{"formula": "Ca2Mg3Si4", "sg": "C2/m", "xc": "r2SCAN", "N_3d(EF) of Ca in states/(eV·Ca atom)": 0.38, "N_3p(EF) of Si in states/(eV·Si atom)": 0.19}